Calculated properties

compound, symmetry, system, theory, remark, result
OH-terminated α-cristobalite SiO2(101) with 4.9 single Si-OH groups per nm², -, "band of the O-H stretch of weakly hydrogen-bonded OH bonded to Si (one mode per cell) at the reacting site after the step O-HfCl3* + H2S → O-HfCl2(SH)* + HCl (earlier: HfCl4 binds at O-H and loses Cl as HCl), A_cell = 1.6 nm²", PBEsol, the product may have lower forms, average length of the stretching bonds 0.999 Å
ZnInGaO4, R3m, "F on O's site, on the 3a site with 1 Ga + 3 Zn neighbours at a mean 1.98 Å, with the pure elements as reservoirs", HSE06, not checked against measurements, formation energy for E_F in the middle of the band gap -2.06 eV; stable charge state q at midgap E_F 1 e; formation energy at the VBM for charge state +1 -3.58 eV
surface-hydroxylated m-HfO2(-111) (2.3 OH_t and 2.3 OH_br per nm²), -, "surface O atom (bonded to Mo of the adsorbate; accepting an H bond from O; 1.4 Å above the adsorbate-free surface's top heavy atom) beside the adsorbed product of the step O-H* + MoF6 → O-MoF5* + HF, surface coverage 0.76 nm⁻²", r²SCAN ΔSCF on r²SCAN+rVV10 geometries, "its lab check passed, but had no case like this; the product may have lower forms; less sure, as electrons probably drifted into a level that the hole pulls down", O 1s XPS peak position on a binding-energy scale zeroed at the adsorbate-free surface's vacuum level and calibrated with one measured line 536.87 eV; O 1s CLS relative to the substrate component 1.66 eV; ΔBE_final(O 1s) vs. substrate peak -0.14 eV
clean Si(111)-2×2 with adatoms, -, "band of the antisymmetric Si-H stretch of SiH3 bonded to Si (2 modes per cell) at the reacting site after the step SiH4(g) → SiH3* + H* (at an adatom and the nearest rest atom (bare Si and bare Si)), A_cell = 1.5 nm²", PBEsol, the product may have lower forms, average length of the stretching bonds 1.501 Å